Calculated properties

Ru(0001) (clean surface), reaction Hf(NEtMe)4 → C12H31HfN4* + H* (by C-H scission; Hf(NEtMe)4 = tetrakis(ethylmethylamido)hafnium) at a full inhibitor layer of pyridine (bound by pyridine → pyridine*; 2.5 per nm²), 1.57 nm² cell / r²SCAN+rVV10 (remark: the inhibitors move aside, over an unknown barrier) / net Bader charge of the reacting Ru atom at the TS: 0.00 e / net Bader charge of the reacting C atom at the TS: 0.60 e / net Bader charge of the reacting H atom at the TS: -0.17 e